Calculated properties

DFT (LDA) gives ordered Sn0.125Ge0.125Si0.75 in Cm, #8 (Cm configuration, 50% heteroatomic pairs) an energy relative to the P-42m ordering of -2.841 meV/atom.